Calculated properties

Crystal, System, Method, "ω_E (stiffest axis, all other atoms clamped) [cm-1]", Einstein wavenumber along the intermediate principal axis (all other atoms fixed) [cm-1], Lowest vibrational wavenumber from the single-atom partial Hessian (all other atoms frozen) [cm-1]
cubic BN, "oxygen-oxygen pair (ON–ON), charge 0, Cs symmetry, atom: the defect's O with the shorter distance to its nearest B, with 3 B as neighbours", DFT (r2SCAN), 850, 790, 471